DFT results

clean Ru(0001), surface Ru atom (bonded to 9 Ru, and to 2 O of the adsorbate; 0.1 Å above the adsorbate-free surface's top heavy atom; one of 2 alike) beside intact adsorbed RuO4, areal coverage of 0.99 per square nanometer / r2SCAN on r2SCAN+rVV10 geometries (remark: partly dissociated, with a bond stretched by over 18%; at best metastable, as a reacted form is lower) / Bader charge of Ru (ground state): 0.39 e / Bader charge of Ru (with the core hole, counting its charge): 0.07 e